[r2SCAN] Na2MnRh2S6 (C2/m): mean Bader charge (Na) = 0.86 e, mean Bader charge (Mn) = 1.36 e, mean Bader charge (Rh) = 0.64 e, mean Bader charge (S) = -0.73 e
[r2SCAN+U] BiMnO4 (I41/a): mean Bader charge (Bi) = 2.13 e, mean Bader charge (Mn) = 2.01 e, mean Bader charge (O) = -1.03 e
[r2SCAN] Sr2Mn2OSe2F2 (I4/mmm): mean Bader charge (Sr) = 1.64 e, mean Bader charge (Mn) = 1.26 e, mean Bader charge (O) = -1.41 e, mean Bader charge (Se) = -1.33 e, mean Bader charge (F) = -0.87 e
[r2SCAN] VMnIr2 (Pmm2): mean Bader charge (V) = 1.23 e, mean Bader charge (Mn) = 0.81 e, mean Bader charge (Ir) = -1.02 e
[r2SCAN] Y3Mn2Fe7 (R-3m): mean Bader charge (Y) = 1.49 e, mean Bader charge (Mn) = -0.15 e, mean Bader charge (Fe) = -0.60 e
[r2SCAN] YRhAl2 (Cmcm): mean Bader charge (Y) = 1.65 e, mean Bader charge (Rh) = -3.63 e, mean Bader charge (Al) = 0.99 e
[r2SCAN] Sc2Ru4Ga3 (C2/m): mean Bader charge (Sc) = 1.53 e, mean Bader charge (Ru) = -0.86 e, mean Bader charge (Ga) = 0.13 e
[r2SCAN] CaMg2 (P63/mmc): mean Bader charge (Ca) = 1.25 e, mean Bader charge (Mg) = -0.63 e